Simulation summary

(101) surface of α-cristobalite SiO₂ with 4.9 Q³ silanols per nm², reaction Sn-O-H* + SiCl4 → Sn-O-SiCl3* + HCl (next cycle's ligand exchange; following O-H* + SnCl4 → O-SnCl3* + HCl and then O-SnCl3* + H2O → O-SnCl2(OH)* + HCl and then O-SnCl2(OH)* + H2O → O-SnCl(OH)2* + HCl and then O-SnCl(OH)2* + H2O → O-Sn(OH)3* + HCl; the grafted Sn is bonded to one O and one OH of the surface), lateral cell size 1.63 nm²; r2SCAN+rVV10 (remark: the starting surface has a lower form); slab HOMO energy vs. vacuum after reaction (any gas-phase product removed): -8.20 eV; E_LUMO of the reacted slab vs. vacuum (any gas-phase product removed): -3.27 eV; μ_after − μ_before for the surface in this step (per cell, outward component, without any gaseous product): -0.21 e Å
atomic H adsorbed on Al/Ni-terminated NiAl(110) precovered with 2.4 dmap per nm², 1.64 nm² cell, dmap: 1-dimethylamino-2-propoxide; rev-vdW-DF2 (remark: the layer rearranges into a lower form than its reference); d(H_ads–Ni_surf), shortest: 1.65 Å
diffusion of the interstitial F along the (110) twin boundary in MnP-type NiSi; DFT (r2SCAN) (remark: not checked against measurements; some host atoms leave their sites in the lowest form); ΔE_seg (reference: same defect in bulk NiSi, negative = segregation favored): -0.86 eV
(0001)-oriented β-Si₃N₄ covered by NH₂ and NH species at respective areal densities of 6.0 and 6.0 per nm², etch step (*N)2(*NH)Ti(NH2) + HF(g) + H2O(g) → (*N)2(*NH)TiF + H2O(g) + NH3(g) (HF replacing NH2, with H2O as the proton's relay; Ti in place of the reacting Si atom), 1.50 nm² slab model; rev-vdW-DF2//r2SCAN+rVV10 (remark: not checked against measurements; a proton is already shared or passed in the adsorbed state); simultaneous adsorption energy of both reactant molecules (below zero when bound): -1.72 eV
H₂O₂ + GeF₂(OH)(SiH₃) reaction yielding H₂O + GeF₂(OH)(OSiH₃) in water, 1 M in pure H2O, no dissociation, no explicit solvent waters; LC-ωPBE-D3(BJ)/SMD//B3LYP-D4 (remark: checked against only a few measurements); reaction free energy at 25 °C: -413.6 kJ/mol
SiHMe3 adsorbed on Ge(100)-(2×1), with one OH and one H on each dimer, and every OH on the same side of the row, coverage 0.78 per nm², intact; r2SCAN+rVV10 (remark: at best metastable, as a reacted form is lower in r2SCAN+rVV10); Q_Bader(adsorbate), net: 0.02 e; vacuum level shift upon adsorption: -0.10 eV
amorphous indium gallium zinc oxide with an atomic ratio of In:Ga:Zn = 3:2:1, H atom (neighbours Ga at 1.59 Å (which has 4 O), Ga at 1.96 Å (3 O); nearest O at 2.49 and 2.53 Å) at an O vacancy holding one H (charge -1; as H on metal; the missing O was bonded to 2 In and 2 Ga; nearest metals Ga at 1.6 Å, In at 2.1 Å, Ga at 2.2 Å, In at 2.8 Å and Zn at 3.4 Å); LAK on r2SCAN geometries (remark: such values missed their lab check, which had only other elements; a learned potential made the glass; it may ionize in a larger cell; metals trap two of the electrons, and in HSE06 such forms are almost never as stable as charge +1); C_Q (e²qQ/h) of ²H: 0.079 MHz; asymmetry η_Q of the quadrupole coupling tensor: 0.18
reaction Mo((CH3)3CN)2(N(CH3)2)2(g) + 4 Si2Cl6(g) → MoSi2(s) + 6 SiCl4(g) + 2 CH3C(CH2)CH3(g) + 2 CH3NCH2(g) + 2 H2(g) + N2(g); rev-vdW-DF2 (remark: this method missed its lab check, putting depositions too far uphill); electronic contribution to the reaction energy: 2.20 eV; Gibbs reaction energy at 200 °C, all gases at 1 bar each: -3.81 eV; Gibbs reaction energy at 300 °C, all gases at 1 bar each: -4.88 eV; Gibbs reaction energy at 400 °C, all gases at 1 bar each: -5.94 eV
α-Al2O3 (space group R-3c), Ta on Al's site, charge 0, spin 1, about C3 symmetry, nucleus: O with 3 Al at 1.84 to 2.01 Å and 1 Ta at 2.11 Å, 2.11 Å from the atom with the most spin, mean of 3 alike; DD-PBE0 on HSE06 geometries; ¹⁷O isotropic hyperfine coupling constant: -0.76 MHz; anisotropic ¹⁷O hyperfine coupling constant b (A∥ = a + 2b): -1.46 MHz; ¹⁷O quadrupole coupling constant: 2.63 MHz; Voronoi spin population of the atom: 0.053 electrons
bare WC(0001), ending in W, ordered monolayer of the carboxylic acid C11H5F17O2 (R-COOH → RCOO* + ½ H2, R = 1H,1H,2H,2H-perfluorodecyl), 2.73 molecules/nm², 1 per cell; BEEF-vdW on rev-vdW-DF2 geometries (remark: not checked against measurements; a carboxylate has bent over, and binds through its carbon too); reaction energy per molecule relative to the uncoated surface and gas-phase molecules (negative = favorable): -1.91 eV
Ta(cyclo[CCHCHCHCH])Cp adsorbed on N-terminated ε-TaN(10-11); optB88-vdW//rev-vdW-DF2 (remark: the same calculation in rev-vdW-DF2 missed its lab check; an adsorbate's ring lies on the surface, and has nearly left its metal); E_form (ref. Ta(s), CH₄(g), H₂(g)): 7.51 eV
perovskite BaZrO3 with 1 La for Ba and 1 N for O in 8 formula units, lowest arrangement found, stress-free, space group C2; r2SCAN+rVV10 (remark: not checked against measurements); calculated E_gap: 2.94 eV